Calculated properties

* thallium cadmium bromide (TlCdBr₃) (Pnma, orthorhombic), (010) slab, 8.2 Å film: N12 (remark: doubtful: a label or description may not fit the structure that was computed) CBM depth below vacuum 2.74 eV
* MgZn3O4 (Cmcm), (110) surface, 11.0 Å film: DFT (PBEsol) CBM depth below vacuum 3.99 eV
* calcium bismuth fluoride (CaBi₂F₈), (100) surface slab, about 8 Å thick (on the ordered crystal's own axes), with Cl for the outermost F: HISS CBM depth below vacuum 4.47 eV
* ZrTeS₄, two-dimensional structure: r2SCAN meta-GGA CBM depth below vacuum 4.79 eV
* hafnium zirconium tin sulfide (HfZrSnS₆) (R3, rhombohedral), two-dimensional structure, 3 layers: r2SCAN+D3(BJ) CBM depth below vacuum 5.87 eV
* alpha-Sn (Fd-3m), (311) surface, 9.9 Å film, hydrogen-capped: SCAN+rVV10 CBM depth below vacuum 4.24 eV
* ordered Hg₀.₅Zn₀.₅O(112̄0) slab (R3̄m, rhombohedral), 4.8 Å film: DFT-LDA CBM depth below vacuum 4.68 eV
* SnGeTe2 (Fdd2), (100) surface, 15.1 Å film: HISS+SOC CBM depth below vacuum 4.23 eV
* Sn3Ge4 (C2/m), (100) surface, 14.1 Å film, hydrogen-capped: HISS (remark: doubtful: this k-mesh is coarse for a metal) CBM depth below vacuum 3.99 eV
* Ba₂Zn₂O₂SeTe(112̄0) slab (P3m1, trigonal), 8.4 Å film: DFT (PBEsol) CBM depth below vacuum 2.13 eV
* cesium sodium scandium hydride (Cs₂NaScH₆) (Fm3̄m, cubic), (110) slab, 9.4 Å film: WC CBM depth below vacuum 2.33 eV
* ordered InP₀.₅Sb₀.₅(010) slab (Cm, monoclinic), 4.4 Å film: DFT (PBEsol) CBM depth below vacuum 3.64 eV
* RbSrSb (P4/nmm), (100) surface, 11.2 Å film: HSE06 hybrid DFT CBM depth below vacuum 1.96 eV
* SrHN(001) slab (Pnma, orthorhombic), 11.1 Å film: vdW-DF-cx CBM depth below vacuum 1.73 eV
* potassium samarium sulfide (KSmS₂) (R3̄m, rhombohedral), (112̄0) slab, 4.1 Å film: HSE06 hybrid DFT (remark: doubtful) CBM depth below vacuum 2.96 eV
* CeCuOTe(100) slab (P4/nmm, tetragonal), 4.0 Å film: r2SCAN meta-GGA CBM depth below vacuum 3.07 eV
* AgBiOSe(101) slab (P4/nmm, tetragonal), 7.3 Å film: r2SCAN+D3(BJ)-ATM CBM depth below vacuum 4.38 eV
* Sb₆S₃Se₂Te₄ (Cm, monoclinic), two-dimensional structure, 1 layer: HSEsol (remark: doubtful) CBM depth below vacuum 4.37 eV
* Zn6S5Se (P31m), (10-10) surface, 11.4 Å film: DFT (PBEsol) CBM depth below vacuum 3.62 eV
* NH₄At(110) slab (P4̄3m, cubic), 15.4 Å film: HISS CBM depth below vacuum 2.16 eV
* 14H polytype of PbI₂, two-dimensional structure, 3 layers: rVV10 CBM depth below vacuum 4.14 eV
* zinc phosphide (ZnP₂) (Pna2₁, orthorhombic), (100) slab, 13.8 Å film: r2SCAN+D3(BJ) CBM depth below vacuum 3.51 eV
* ordered ReS₀.₅Se₀.₅Te, two-dimensional structure: MVS CBM depth below vacuum 4.25 eV
* beryllium mercury telluride (BeHg₅Te₆) (Cm, monoclinic), (010) slab, 6.7 Å film: HSEsol CBM depth below vacuum 3.82 eV
* lithium gallium oxide (LiGaO₂) (I4̄2d, tetragonal), (110) slab, 7.9 Å film: HISS CBM depth below vacuum 2.71 eV
* ordered In₀.₈Al₀.₂P₀.₈As₀.₂(100) slab (I4̄m2, tetragonal), 8.3 Å film: DFT (PBEsol) CBM depth below vacuum 4.05 eV
* GaAlSe3 (R3c), (11-20) surface, 12.9 Å film: TASK (remark: doubtful: the cells may differ in a second way, such as a distortion that only some of them made, so their differences needn't come from the stated change) CBM depth below vacuum 4.66 eV
* SrGeF, (112̄0) surface slab, about 8 Å thick (on the ordered crystal's own axes), with Sn for the outermost Ge: HSEsol CBM depth below vacuum 3.22 eV
* calcium tin oxide (CaSnO₃) (R3̄, rhombohedral), (101̄1) slab, 18.2 Å film: r2SCAN+rVV10+SOC CBM depth below vacuum 2.49 eV
* ZrBrCl, neutral bromine on the chlorine site in a sheet, 36-atom cell: r2SCAN meta-GGA CBM depth below vacuum 3.97 eV
* AgBi₂S₃Cl(010) slab (P2₁/m, monoclinic), 9.9 Å film: LAK CBM depth below vacuum 3.87 eV
* magnesium carbide (MgC₂) (P4₂/mnm, tetragonal), (100) slab, 15.7 Å film: vdW-DF3-opt1 CBM depth below vacuum 4.45 eV